Computed values

(2×2)-O/Ru(0001) (0.25 ML, hcp hollow), surface O atom (bonded to 2 Ru, and to Ge of the adsorbate; 0.5 Å above the adsorbate-free surface's top heavy atom) beside reacted GeCl4 (split into Cl2Ge (on O and Ru) and 2 × Cl (on Ru)), areal coverage of 0.99 per square nanometer / r2SCAN+rVV10 (remark: other products may be lower) / shortest O–Ru bond length 2.12 angstrom / d_max(O–Ru) 2.21 angstrom / d(O–Ge_ads) 1.84 angstrom